| Compound | Symmetry | Theory | Remark | Maximum zone-center phonon frequency (no LO-TO splitting) [cm-1] |
|---|---|---|---|---|
| Ba4Pt | Pm-3m | MACE-MPA-0 (machine-learned potential) | without LO-TO splitting | 90 |
| MgCdHg2S4 | R3m | PET-MAD-S 1.6+D3(BJ) (machine-learned potential) | without LO-TO splitting | 366 |
| PInO3 | Pnma | DFT-PBEsol | without LO-TO splitting | 838 |
| Zr4PbSiN2 | P2/m | DFT-PBEsol | without LO-TO splitting | 557 |
| Li2MgSnS4 | Pc | MACE-MPA-0 (machine-learned potential) | without LO-TO splitting | 379 |
| Hg2PbSiP4 | I-4 | SG4 | without LO-TO splitting | 446 |
| Pb2LaTaO6 | R-3 | MACE-MPA-0 (machine-learned potential) | without LO-TO splitting | 714 |
| Pt2CuAl | P2/m | MACE-MPA-0 (machine-learned potential) | without LO-TO splitting | 279 |